* wurtzite GaN, F_i–Mn_Ga center, charge +1, spin 1, about Cs symmetry, nucleus: N with 1 Mn at 1.90 Å and 3 Ga at 1.97 to 2.10 Å, 1.9 Å from the atom with the most spin, mean of 2 alike: DFT-HSE06 (remark: may be spin-contaminated) isotropic ¹⁴N hyperfine coupling a -3.77 MHz, axial ¹⁴N hyperfine coupling b (A∥ = a + 2b) -5.18 MHz, quadrupole coupling eQVzz/h of ¹⁴N 2.66 MHz, field-gradient asymmetry η 0.75, net spin on the atom (in its Voronoi cell) -0.209 electrons, net s spin on the atom (in its PAW sphere) -0.006 electrons
* wurtzite AlN [P63mc], Sc on Al's site next to a vacancy of Al, charge -1, spin 1, about Cs symmetry, nucleus: N with 3 Al at 1.87 to 1.89 Å, with the most spin, mean of 2 alike: DD-PBE0 on HSE06 geometries isotropic ¹⁴N hyperfine coupling a 14.8 MHz, axial ¹⁴N hyperfine coupling b (A∥ = a + 2b) 18.3 MHz, quadrupole coupling eQVzz/h of ¹⁴N 5.34 MHz, net spin on the atom (in its Voronoi cell) 0.807 electrons